crystal & system & method & remark & energy change from the stoichiometric interface (relative to O2 and F2 at 0 K, uncorrected) [eV per O replaced] \\
\hline
a shorted capacitor of polar (Pca21) Hf0.5Zr0.5O2 (001) between O-ended RuO2(100) electrodes & 8 cation planes thick, ordered alloy, rutile RuO2 strained to fit the film, abrupt single-domain model, polarization counted from cubic fluorite, with 1/2 O removed and 1/2 F added for each outermost cation at its top interface, polarized away from the top interface & LDA on r²SCAN+rVV10 geometries & not checked against measurements; an energy is sensitive to spin; the reference film became distorted at an interface; includes any change in the interface's reconstruction & -1.51 \\